First-principles data

[r2SCAN-D4/SMD//B3LYP-D4] scission of the Si-N bond of SiF3-NHSiH3 (a Si3N4 model cluster) by OH⁻ in aqueous solution, with 3 extra explicit water molecules and 1 M etchant, via an associative route (remark: this method missed its lab check): complexation free energy at 25 °C (reactant complex minus separated reactants) = 4.1 kJ/mol, G(TS1) − G(separated reactants) for Si–O bond formation with H transfer at 25 °C = 29.0 kJ/mol, ΔG for forming the first intermediate, an adduct, from the separate reactants at 25 °C = -72.9 kJ/mol, TS2 free energy referenced to the free reactants (H-transfer step, T = 25 °C) = -23.4 kJ/mol, Gibbs free energy of the second intermediate (adduct) relative to the separated reactants at 25 °C = -26.9 kJ/mol, free energy of adduct intermediate IM3 with respect to the isolated reactants at 25 °C = -43.5 kJ/mol
[ωB97M-V/SMD//B3LYP-D4] aqueous cleavage of the Si-B bond of SiH2(OH)-BH3⁻ (a cluster model of boron-doped silicon) by HF, microsolvated by 3 additional H2O, c(etchant) = 1 mol/L, direct path without an adduct (remark: this method missed its lab check): complexation free energy at 25 °C (reactant complex minus separated reactants) = 19.6 kJ/mol, free energy of TS1 (H transfer) relative to isolated reactants at 25 °C = 79.5 kJ/mol, free energy ΔG_int at 25 °C of the reaction intermediate prior to bond scission relative to the free reactants = 20.9 kJ/mol, ΔG_PC relative to isolated reactants (T = 25 °C) = -91.0 kJ/mol
[ωB97M-V/C-PCM//B3LYP-D4] aqueous Ga(OH)2(H2O)-OGa(OH)2(H2O) + H2SO4 reaction (Ga–O cleavage, Ga2O3 cluster model), 3 more waters included explicitly, 1 mol dm⁻³ etchant with its components already associated, metal first takes up the new ligand (remark: this method missed its lab check; includes the metal's uptake of water; the metal may hold too few waters; forms with a further bridge, which can be much lower, were left out): complexation free energy at 25 °C (reactant complex minus separated reactants) = -37.2 kJ/mol, Gibbs free energy change at 25 °C from the separated reactants to transition state 1 (Ga-O bond-forming step) = -26.7 kJ/mol, G(intermediate) − G(separated reactants) at 25 °C (bond intact, new non-aqua ligand on the metal) = -90.3 kJ/mol, relative free energy of TS2 at 25 °C (Ga-O cleavage, separated reactants taken as zero) = -23.0 kJ/mol, ΔG_PC relative to isolated reactants (T = 25 °C) = -46.4 kJ/mol
[r2SCAN-D4/SMD//B3LYP-D4] aqueous cleavage of the Si-O bond of SiF3-OSO2OH (a cluster model of SiO2 in sulfuric acid) by water (helped by H3PO4), with 3 extra explicit water molecules and 1 M etchant, via an associative route (remark: this method missed its lab check): complexation free energy at 25 °C (reactant complex minus separated reactants) = -53.0 kJ/mol, Gibbs free energy change at 25 °C from the separated reactants to transition state 1 (Si-O bond-forming step) = -37.7 kJ/mol, ΔG for forming the first intermediate, an adduct, from the separate reactants at 25 °C = -61.2 kJ/mol, G_rel(TS2) at 25 °C (Si–O bond making, isolated reactants = 0) = -31.5 kJ/mol, Gibbs free energy of the second intermediate (adduct) relative to the separated reactants at 25 °C = -64.8 kJ/mol, free energy of adduct intermediate IM3 with respect to the isolated reactants at 25 °C = -54.8 kJ/mol
[ωB97M-V/C-PCM//B3LYP-D4] aqueous oxidation of the Ge-H bond of GeH(GeH3)2-H (a cluster model of germanium) by H2O2 with H3O⁺, 3 additional explicit water molecules, 1 M preassociated etchant, single-step oxidation (remark: this method missed its lab check): complexation free energy at 25 °C (reactant complex minus separated reactants) = 44.3 kJ/mol, Gibbs energy of the transition state relative to the separated reactants (Ge-O forms, H-O forms, Ge-H breaks, O-O breaks and H transfer, 25 °C) = 133.6 kJ/mol, ΔG_PC relative to isolated reactants (T = 25 °C) = -345.1 kJ/mol
[PBE0-D3(BJ)/SMD//B3LYP-D4] N(CH3)4⁺-assisted Ge–Si cleavage by aqueous OH⁻ in the Ge(SiH3)(OH)2-SiH3 model of SiGe, 3 additional explicit water molecules, 1 M preassociated etchant, associative pathway (remark: this method missed its lab check): complexation free energy at 25 °C (reactant complex minus separated reactants) = -2.4 kJ/mol, free energy of TS1 with respect to the isolated reactants at 25 °C (Ge–O formation with 2 H transfers) = 30.8 kJ/mol, ΔG for forming the first intermediate, an adduct, from the separate reactants at 25 °C = 19.8 kJ/mol, relative free energy of TS2 at 25 °C (Ge-Si cleavage, separated reactants taken as zero) = 64.9 kJ/mol, Gibbs energy of the 2nd intermediate with respect to the infinitely separated reactants at 25 °C (bond ruptured, new group attached to the centre) = 56.3 kJ/mol, Gibbs free energy of TS3 (H transfer) relative to the separated reactants at 25 °C = 64.8 kJ/mol
[PBE0-D3(BJ)/SMD//B3LYP-D4] aqueous cleavage of the Si-O bond of SiF3-OB(OH)3⁻ (a cluster model of borosilicate glass) by acid hydrolysis with H3O⁺, with 3 extra explicit water molecules and 1 M etchant, via an associative route (remark: this method missed its lab check): complexation free energy at 25 °C (reactant complex minus separated reactants) = -9.6 kJ/mol, Gibbs free energy change at 25 °C from the separated reactants to transition state 1 (Si-O bond-forming step) = 14.4 kJ/mol, ΔG for forming the first intermediate, an adduct, from the separate reactants at 25 °C = 7.3 kJ/mol, TS2 free energy referenced to the free reactants (H-transfer step, T = 25 °C) = 18.7 kJ/mol, Gibbs free energy of the second intermediate (adduct) relative to the separated reactants at 25 °C = 7.6 kJ/mol, Gibbs free energy of TS3 (H transfer) relative to the separated reactants at 25 °C = 11.2 kJ/mol
[r2SCAN-D4/SMD//B3LYP-D4] aqueous SiH2F-GeH3 + HF reaction (Si–Ge cleavage, SiGe cluster model), with 3 extra explicit water molecules and 1 M etchant, via an associative route (remark: this method missed its lab check): complexation free energy at 25 °C (reactant complex minus separated reactants) = 23.3 kJ/mol, G(TS1) − G(separated reactants) for Si–F bond formation with H transfer at 25 °C = 26.9 kJ/mol, ΔG for forming the first intermediate, an adduct, from the separate reactants at 25 °C = 25.9 kJ/mol, relative free energy of TS2 at 25 °C (Si-Ge cleavage, separated reactants taken as zero) = 64.3 kJ/mol, Gibbs energy of the 2nd intermediate with respect to the infinitely separated reactants at 25 °C (bond ruptured, new group attached to the centre) = 48.4 kJ/mol, Gibbs free energy of TS3 (2 H transfers) relative to the separated reactants at 25 °C = 52.4 kJ/mol
[ωB97M-V/C-PCM//B3LYP-D4] H3PO4-mediated Si–N bond cleavage in the Si(NHSiH3)2(NH2)-NHSiH3 cluster model of SiN_x in water, with 3 extra explicit water molecules and 1 M etchant, via an associative route (remark: this method missed its lab check): complexation free energy at 25 °C (reactant complex minus separated reactants) = -5.6 kJ/mol, Gibbs free energy change at 25 °C from the separated reactants to transition state 1 (Si-O bond-forming step) = 30.7 kJ/mol, ΔG for forming the first intermediate, an adduct, from the separate reactants at 25 °C = -14.3 kJ/mol, TS2 free energy referenced to the free reactants (H-transfer step, T = 25 °C) = -9.6 kJ/mol, Gibbs free energy of the second intermediate (adduct) relative to the separated reactants at 25 °C = -9.6 kJ/mol, G(TS3, Si-N breaking) − ΣG(isolated reactants) at 25 °C = 3.8 kJ/mol
[ωB97M-V/SMD//B3LYP-D4] Sc-O bond breaking by HF2⁻(aq) in Sc2O3 modeled as a Sc(OH)2(H2O)-OSc(OH)2(H2O) cluster, 3 extra explicit H2O, [etchant] = 1 M, incoming ligand coordinates to the metal first (remark: this method missed its lab check; includes the metal's uptake of water; the metal may hold too few waters; forms with a further bridge, which can be much lower, were left out): complexation free energy at 25 °C (reactant complex minus separated reactants) = -52.2 kJ/mol, Gibbs free energy change at 25 °C from the separated reactants to transition state 1 (Sc-F bond-forming step) = -24.0 kJ/mol, ΔG of the first intermediate (bond unbroken, new non-aqua ligand on the metal) vs. separated reactants at 25 °C = -110.6 kJ/mol, G_rel(TS2) at 25 °C (Sc–F bond making, isolated reactants = 0) = -71.3 kJ/mol, relative free energy of the bond-intact second intermediate bearing a new non-aqua ligand on the metal (25 °C, sum of isolated reactants set to zero) = -138.4 kJ/mol, Gibbs free energy of TS3 (2 H transfers) relative to the separated reactants at 25 °C = -94.7 kJ/mol
[ωB97M-V/C-PCM//B3LYP-D4] aqueous Si–Si hydrolysis of the silicon model cluster SiH2(OH)–Si(SiH3)3, neat H₂O, direct path not via an adduct, 3 added explicit H₂O (remark: this method missed its lab check): complexation free energy at 25 °C (reactant complex minus separated reactants) = 16.7 kJ/mol, G(TS1) − G(separated reactants) for Si–O formation, Si–Si cleavage and H transfer at 25 °C = 84.9 kJ/mol, Gibbs free energy of the intermediate (bond cleaved, new group on the central atom) relative to the separated reactants at 25 °C = 58.4 kJ/mol, ΔG_PC relative to isolated reactants (T = 25 °C) = -69.4 kJ/mol
[ωB97M-V/SMD//B3LYP-D4] aqueous Ge(SiH3)2(OH)-SiH3 + HF reaction (Ge–Si cleavage, SiGe cluster model), microsolvated by 3 additional H2O, c(etchant) = 1 mol/L, direct path without an adduct (remark: this method missed its lab check): complexation free energy at 25 °C (reactant complex minus separated reactants) = 18.2 kJ/mol, ΔG(TS) vs. isolated reactants at 25 °C (Ge–F formation, Ge–Si scission, 2 H transfers) = 157.8 kJ/mol, ΔG_PC relative to isolated reactants (T = 25 °C) = -8.8 kJ/mol
[LC-ωPBE-D3(BJ)/SMD//B3LYP-D4] H2SO4-promoted Si–N hydrolysis of the silicon nitride model cluster Si(NH2)3-N(SiH3)2 in water, 3 additional explicit water molecules, 1 M preassociated etchant, associative pathway (remark: this method missed its lab check): complexation free energy at 25 °C (reactant complex minus separated reactants) = -27.6 kJ/mol, Gibbs free energy change at 25 °C from the separated reactants to transition state 1 (Si-O bond-forming step) = -21.7 kJ/mol, ΔG for forming the first intermediate, an adduct, from the separate reactants at 25 °C = -48.6 kJ/mol, Gibbs free energy of the second intermediate (adduct) relative to the separated reactants at 25 °C = -96.1 kJ/mol, Gibbs free energy of TS3 (H transfer) relative to the separated reactants at 25 °C = -52.5 kJ/mol, free energy of adduct intermediate IM3 with respect to the isolated reactants at 25 °C = -52.1 kJ/mol
[PBE0-D3(BJ)/SMD//B3LYP-D4] aqueous cleavage of the Si-N bond of Si(OH)2-NH in the ring Si(OH)2NH(SiH2NH)2 (a cluster model of silicon nitride) by HF with H3O⁺, 3 additional explicit water molecules, 1 M preassociated etchant, associative pathway (remark: this method missed its lab check): complexation free energy at 25 °C (reactant complex minus separated reactants) = 2.0 kJ/mol, Gibbs free energy change at 25 °C from the separated reactants to transition state 1 (Si-F bond-forming step) = 25.2 kJ/mol, ΔG for forming the first intermediate, an adduct, from the separate reactants at 25 °C = -16.3 kJ/mol, TS2 free energy referenced to the free reactants (H-transfer step, T = 25 °C) = -16.1 kJ/mol, Gibbs free energy of the second intermediate (adduct) relative to the separated reactants at 25 °C = -24.9 kJ/mol, ΔG_PC relative to isolated reactants (T = 25 °C) = -81.7 kJ/mol
[ωB97M-V/SMD//B3LYP-D4] H3PO4-mediated Si–N bond cleavage in the Si(OH)3-NHSiH3 cluster model of SiN_x in water, with 3 extra explicit water molecules and 1 M etchant, via an associative route (remark: this method missed its lab check): complexation free energy at 25 °C (reactant complex minus separated reactants) = 27.4 kJ/mol, Gibbs free energy change at 25 °C from the separated reactants to transition state 1 (Si-O bond-forming step) = 42.7 kJ/mol, Gibbs free energy of the intermediate (adduct) relative to the separated reactants at 25 °C = 1.5 kJ/mol, relative free energy of TS2 at 25 °C (Si-N cleavage, separated reactants taken as zero) = 17.4 kJ/mol, ΔG_PC relative to isolated reactants (T = 25 °C) = -33.9 kJ/mol
[DLPNO-CCSD(T)/CBS//B3LYP-D4 plus ωB97M-V/SMD solvation] cleavage of the Si–Si bond in the Si cluster model Si(SiH3)(OH)F-SiH3 by HF in water, with 3 extra explicit water molecules and 1 M etchant, via an associative route (remark: this method missed its lab check): complexation free energy at 25 °C (reactant complex minus separated reactants) = 22.7 kJ/mol, free energy of TS1 with respect to the isolated reactants at 25 °C (Si–F formation with 2 H transfers) = 44.2 kJ/mol, ΔG for forming the first intermediate, an adduct, from the separate reactants at 25 °C = 35.0 kJ/mol, free energy of the Si–Si cleavage transition state TS2 at 25 °C relative to the reactants at infinite separation = 89.5 kJ/mol, Gibbs energy of the 2nd intermediate with respect to the infinitely separated reactants at 25 °C (bond ruptured, new group attached to the centre) = 72.3 kJ/mol, ΔG_PC relative to isolated reactants (T = 25 °C) = -107.2 kJ/mol
[LC-ωPBE-D3(BJ)/SMD//B3LYP-D4] aqueous cleavage of the Si-Si bond of Si(OH)-Si at a corner of a ten-atom cage cut from silicon and capped with H, as on a (111) face (a cluster model of silicon) by water, associative pathway in pure water, 3 extra explicit H2O (remark: this method missed its lab check): complexation free energy at 25 °C (reactant complex minus separated reactants) = 13.2 kJ/mol, ΔG for forming the first intermediate, an adduct, from the separate reactants at 25 °C = 99.7 kJ/mol, Gibbs energy of the 2nd intermediate with respect to the infinitely separated reactants at 25 °C (bond ruptured, new group attached to the centre) = 122.5 kJ/mol, ΔG_PC relative to isolated reactants (T = 25 °C) = -48.4 kJ/mol
[PBE0-D3(BJ)/SMD//B3LYP-D4] aqueous cleavage of the Hf-O bond of Hf(OH)3-OTi(OH)3 (a cluster model of doped or mixed HfO2) by H2O2 (keeping its O-O bond), 3 extra explicit H2O, [etchant] = 1 M, incoming ligand coordinates to the metal first (remark: this method missed its lab check; includes the metal's uptake of water; the metal may hold too few waters; forms with a further bridge, which can be much lower, were left out): complexation free energy at 25 °C (reactant complex minus separated reactants) = -46.5 kJ/mol, free energy of TS1 with respect to the isolated reactants at 25 °C (Hf–O formation with 2 H transfers) = -2.6 kJ/mol, ΔG of the first intermediate (bond unbroken, new non-aqua ligand on the metal) vs. separated reactants at 25 °C = -47.1 kJ/mol, relative Gibbs energy of TS2 at 25 °C (forming Hf–O bond, 2 H transfers, separated reactants = 0) = -8.2 kJ/mol, relative free energy of the bond-intact second intermediate bearing a new non-aqua ligand on the metal (25 °C, sum of isolated reactants set to zero) = -30.4 kJ/mol, G(TS3, Hf-O breaking) − ΣG(isolated reactants) at 25 °C = 8.4 kJ/mol
[PBE0-D3(BJ)/SMD//B3LYP-D4] GeH2(OH)-GeH3 + CH3COOOH reaction (aqueous Ge-Ge oxidation, cluster model of Ge), microsolvated by 3 additional H2O, c(etchant) = 1 mol/L, oxidation in multiple steps (remark: this method missed its lab check): complexation free energy at 25 °C (reactant complex minus separated reactants) = 17.9 kJ/mol, free energy of TS1 with respect to the isolated reactants at 25 °C (Ge–O formation with 4 H transfers) = 72.9 kJ/mol, Gibbs free energy of the intermediate (adduct) relative to the separated reactants at 25 °C = 23.3 kJ/mol, free energy of the second transition state (formation of the Ge-O bond, cleavage of the Ge-Ge and O-O bonds and 4 hydrogen transfers) with respect to the isolated reactants at 25 °C = 91.4 kJ/mol, ΔG_PC relative to isolated reactants (T = 25 °C) = -347.5 kJ/mol
[ωB97M-V/C-PCM//B3LYP-D4] Si–C bond cleavage in the SiC or SiCO cluster model Si(CH2SiH3)2(OH)-CH2SiH3 by HF2⁻ in aqueous solution, with 3 extra explicit water molecules and 1 M etchant, via an associative route (remark: this method missed its lab check): complexation free energy at 25 °C (reactant complex minus separated reactants) = 23.2 kJ/mol, Gibbs free energy change at 25 °C from the separated reactants to transition state 1 (Si-F bond-forming step) = 80.2 kJ/mol, Gibbs free energy of the intermediate (adduct) relative to the separated reactants at 25 °C = 61.5 kJ/mol, Gibbs free energy of TS2 (Si–C bond cleavage with H transfer) relative to the separated reactants at 25 °C = 148.7 kJ/mol, ΔG_PC relative to isolated reactants (T = 25 °C) = -70.9 kJ/mol
[ωB97M-V/SMD//B3LYP-D4] aqueous cleavage of the B-N bond of B(OH)2-NHBH2 (a cluster model of boron nitride) by OH⁻, with 3 extra explicit water molecules and 1 M etchant, via an associative route (remark: this method missed its lab check): complexation free energy at 25 °C (reactant complex minus separated reactants) = 5.6 kJ/mol, G(TS1) − G(separated reactants) for B–O bond formation with H transfer at 25 °C = 46.3 kJ/mol, Gibbs free energy of the intermediate (adduct) relative to the separated reactants at 25 °C = -6.3 kJ/mol, Gibbs energy of the B–N cleavage/H-transfer transition state TS2 at 25 °C relative to the reactants at infinite separation = 75.8 kJ/mol, ΔG_PC relative to isolated reactants (T = 25 °C) = -35.2 kJ/mol
[LC-ωPBE-D3(BJ)/SMD//B3LYP-D4] the aqueous cleavage of the Ti-O bond of TiF3-OTi(OH)3 (a cluster model of TiO2) by HF2⁻, 3 further explicit waters, etchant at 1 mol/L, a path on which the metal first binds the new group (remark: this method missed its lab check; includes the metal's uptake of water; the metal may hold too few waters; forms with a further bridge, which can be much lower, were left out): complexation free energy at 25 °C (reactant complex minus separated reactants) = -21.8 kJ/mol, G(TS1) − G(separated reactants) for Ti–F bond formation with H transfer at 25 °C = 0.5 kJ/mol, ΔG of the first intermediate (bond unbroken, new non-aqua ligand on the metal) vs. separated reactants at 25 °C = -38.4 kJ/mol, ΔG(TS2, Ti–F formation + H transfer) vs. separated reactants at 25 °C = -18.1 kJ/mol, relative free energy of the bond-intact second intermediate bearing a new non-aqua ligand on the metal (25 °C, sum of isolated reactants set to zero) = -55.6 kJ/mol, Gibbs free energy of TS3 (H transfer) relative to the separated reactants at 25 °C = -49.2 kJ/mol
[PBE0-D3(BJ)/SMD//B3LYP-D4] Ge-Ge bond cleavage in Ge(GeH3)(OH)2-GeH3 (a cluster model of germanium) by H2F3⁻ in aqueous solution, with 3 extra explicit water molecules and 1 M etchant, via an associative route (remark: this method missed its lab check): complexation free energy at 25 °C (reactant complex minus separated reactants) = 22.1 kJ/mol, Gibbs free energy change at 25 °C from the separated reactants to transition state 1 (Ge-F bond-forming step) = 54.1 kJ/mol, ΔG for forming the first intermediate, an adduct, from the separate reactants at 25 °C = 48.0 kJ/mol, free energy of the Ge–Ge cleavage transition state TS2 at 25 °C relative to the reactants at infinite separation = 118.0 kJ/mol, Gibbs energy of the 2nd intermediate with respect to the infinitely separated reactants at 25 °C (bond ruptured, new group attached to the centre) = 110.4 kJ/mol, Gibbs free energy of TS3 (2 H transfers) relative to the separated reactants at 25 °C = 115.9 kJ/mol
[LC-ωPBE-D3(BJ)/SMD//B3LYP-D4] hydrolytic Si–O cleavage facilitated by aqueous H2PO4⁻ in a SiF3-OSiH3 cluster representing SiO2, with 3 extra explicit water molecules and 1 M etchant, via an associative route (remark: this method missed its lab check): complexation free energy at 25 °C (reactant complex minus separated reactants) = 20.9 kJ/mol, Gibbs free energy change at 25 °C from the separated reactants to transition state 1 (Si-O bond-forming step) = 29.9 kJ/mol, ΔG for forming the first intermediate, an adduct, from the separate reactants at 25 °C = -1.9 kJ/mol, Gibbs free energy of the second intermediate (adduct) relative to the separated reactants at 25 °C = -17.4 kJ/mol, free energy of adduct intermediate IM3 with respect to the isolated reactants at 25 °C = 10.1 kJ/mol, G_rel of the 4th TS (Si–O bond-breaking step, 25 °C, separated reactants as reference) = 34.2 kJ/mol
[DLPNO-CCSD(T)/CBS//B3LYP-D4 plus ωB97M-V/SMD solvation] Si-Si bond-breaking attack of HF2⁻(aq) on the Si(OH)3-SiH2OH cluster model of silicon, with 3 extra explicit water molecules and 1 M etchant, via an associative route (remark: this method missed its lab check): complexation free energy at 25 °C (reactant complex minus separated reactants) = 6.2 kJ/mol, G(TS1) − G(separated reactants) for Si–F bond formation with H transfer at 25 °C = 46.8 kJ/mol, ΔG for forming the first intermediate, an adduct, from the separate reactants at 25 °C = 33.2 kJ/mol, free energy of the Si–Si cleavage transition state TS2 at 25 °C relative to the reactants at infinite separation = 70.5 kJ/mol, Gibbs energy of the 2nd intermediate with respect to the infinitely separated reactants at 25 °C (bond ruptured, new group attached to the centre) = 42.5 kJ/mol, Gibbs free energy of TS3 (2 H transfers) relative to the separated reactants at 25 °C = 52.0 kJ/mol
[ωB97M-V/C-PCM//B3LYP-D4] the aqueous cleavage of the Si-O bond of Si(OH)3-OSiH3 (a cluster model of SiO2) by water, 2 further explicit waters, in pure water, associative path (remark: this method missed its lab check): complexation free energy at 25 °C (reactant complex minus separated reactants) = 9.1 kJ/mol, Gibbs free energy change at 25 °C from the separated reactants to transition state 1 (Si-O bond-forming step) = 53.6 kJ/mol, Gibbs free energy of the intermediate (adduct) relative to the separated reactants at 25 °C = 53.6 kJ/mol, free energy of the second transition state (Si–O bond breaking and 3 hydrogen transfers) with respect to the isolated reactants at 25 °C = 105.2 kJ/mol, ΔG_PC relative to isolated reactants (T = 25 °C) = 32.3 kJ/mol
[PBE0-D3(BJ)/SMD//B3LYP-D4] cleavage of the Si–C bond in SiF3-CH3, a molecular model of low-k organosilicate glass, by the HF2⁻ ion in water, with 3 extra explicit water molecules and 1 M etchant, via an associative route (remark: this method missed its lab check): complexation free energy at 25 °C (reactant complex minus separated reactants) = 28.5 kJ/mol, Gibbs free energy change at 25 °C from the separated reactants to transition state 1 (Si-F bond-forming step) = 38.8 kJ/mol, ΔG for forming the first intermediate, an adduct, from the separate reactants at 25 °C = 14.0 kJ/mol, ΔG(TS2, Si–F formation + H transfer) vs. separated reactants at 25 °C = 44.3 kJ/mol, Gibbs free energy of the second intermediate (adduct) relative to the separated reactants at 25 °C = 43.0 kJ/mol, Gibbs energy of the third transition state relative to the separated reactants (Si-C breaks and 2 H transfers, 25 °C) = 116.6 kJ/mol
[PBE0-D3(BJ)/SMD//B3LYP-D4] the aqueous oxidation of the Ge-H bond of GeH(SiH3)2-H (a cluster model of SiGe) by H2O2, 3 further explicit waters, etchant at 1 mol/L, one-step oxidation (remark: this method missed its lab check): complexation free energy at 25 °C (reactant complex minus separated reactants) = 28.5 kJ/mol, Gibbs free energy of activation relative to the separated reactants at 25 °C (Ge–O and H–O forming, Ge–H and O–O breaking, 4 H transferred) = 126.6 kJ/mol, ΔG_PC relative to isolated reactants (T = 25 °C) = -330.0 kJ/mol
[DLPNO-CCSD(T)/CBS//B3LYP-D4 plus ωB97M-V/SMD solvation] reaction in which HOCl oxidizes the Si-Si bond of the silicon model cluster Si(SiH3)F2-SiH3 in water, microsolvated by 3 additional H2O, c(etchant) = 1 mol/L, oxidation in multiple steps (remark: this method missed its lab check): complexation free energy at 25 °C (reactant complex minus separated reactants) = 26.2 kJ/mol, Gibbs free energy of the intermediate (adduct) relative to the separated reactants at 25 °C = 43.1 kJ/mol, Gibbs energy of the second transition state relative to the separated reactants (Si-O forms, Si-Si breaks and O-Cl breaks, 25 °C) = 68.0 kJ/mol, ΔG_PC relative to isolated reactants (T = 25 °C) = -458.4 kJ/mol
[PBE0-D3(BJ)/SMD//B3LYP-D4] the aqueous cleavage of the Si-O bond of Si(CH2SiH3)(OH)2-OSiH3 (a cluster model of a low-k film or a silane's monolayer) by HF, 3 further explicit waters, etchant at 1 mol/L, associative path (remark: this method missed its lab check): complexation free energy at 25 °C (reactant complex minus separated reactants) = 15.3 kJ/mol, free energy of TS1 with respect to the isolated reactants at 25 °C (Si–F formation with 2 H transfers) = 62.0 kJ/mol, ΔG for forming the first intermediate, an adduct, from the separate reactants at 25 °C = 61.5 kJ/mol, Gibbs free energy of the second intermediate (adduct) relative to the separated reactants at 25 °C = 49.2 kJ/mol, ΔG_PC relative to isolated reactants (T = 25 °C) = 10.7 kJ/mol
[PBE0-D3(BJ)/SMD//B3LYP-D4] F⁻-induced rupture of the Si–Si bond in the model silicon cluster SiH2(SiH3)-SiH3 in water with NH4⁺ present, 3 additional explicit water molecules, 1 M preassociated etchant, associative pathway (remark: this method missed its lab check): complexation free energy at 25 °C (reactant complex minus separated reactants) = 28.8 kJ/mol, Gibbs free energy change at 25 °C from the separated reactants to transition state 1 (Si-F bond-forming step) = 67.7 kJ/mol, ΔG for forming the first intermediate, an adduct, from the separate reactants at 25 °C = 57.2 kJ/mol, Gibbs energy of the 2nd intermediate with respect to the infinitely separated reactants at 25 °C (bond ruptured, new group attached to the centre) = 110.4 kJ/mol, Gibbs free energy of the third transition state (Si–O bond formation with 2 H transfers) relative to the separated reactants at 25 °C = 115.7 kJ/mol, ΔG_PC relative to isolated reactants (T = 25 °C) = -0.1 kJ/mol
[LC-ωPBE-D3(BJ)/SMD//B3LYP-D4] silicon–hydrogen bond cleavage by the HF2⁻ ion in water for silicon modeled as a SiH(SiH3)2-H cluster, with 3 extra explicit water molecules and 1 M etchant, via an associative route (remark: this method missed its lab check): complexation free energy at 25 °C (reactant complex minus separated reactants) = 30.4 kJ/mol, free energy of TS1 with respect to the isolated reactants at 25 °C (Si–F formation with 2 H transfers) = 76.4 kJ/mol, Gibbs free energy of the intermediate (adduct) relative to the separated reactants at 25 °C = 72.8 kJ/mol, ΔG(TS2, Si–H cleavage + H transfer) vs. separated reactants at 25 °C = 82.9 kJ/mol, ΔG_PC relative to isolated reactants (T = 25 °C) = -31.5 kJ/mol